When a (1 0 0)-oriented orthorhombic potassium lanthanum hafnium oxide KLaHf₂O₆ surface in Imm2 (slab thickness = 8.8 Å) is calculated with HSEsol (remark: doubtful: the cells may differ in a second way, such as a distortion that only some of them made, so their differences needn't come from the stated change), the ionization energy is 7.2 eV. We ran HSE06 on a nanosheet of monoclinic ordered MgBr₀.₅Cl₁.₅ in C2/m (1 monolayer) and found that its ionization energy is 8.8 eV. We ran GGA-PBE on a (112̄0)-oriented rhombohedral ordered InP₀.₅As₀.₅ surface in R3m (slab thickness = 8.6 Å) and found that its ionization energy is 5.1 eV. We ran LDA on a sheet of Hf3TiS8 in P-3m1 (2 layers) and found that its ionization energy is 6.3 eV. When the (110) surface of zinc-blende SiGe in F-43m (3.9 Å film, hydrogen-capped) is calculated with GGA-PBEsol, the ionization energy is 5.0 eV. We ran PBEsol+D3(BJ) on the (100) surface of HInO2 in Pmn21 (9.9 Å film) and found that its ionization energy is 6.5 eV. Experiment gives SnS2 (P-3m1) an ionisation energy of 6.54 eV. When a nanosheet of 1T-SnS₂ (1 monolayer) is calculated with LDA, the ionization energy is 6.9 eV. In the lab, AlN (P63mc) shows an ionisation energy of 9.5 eV (air-exposed epitaxial film, unchanged after sputter and anneal, synchrotron ARUPS). When a (101̄0)-oriented wurtzite AlN surface in P6₃mc (slab thickness = 5.4 Å) is calculated with GGA-PBEsol, the ionization energy is 5.7 eV.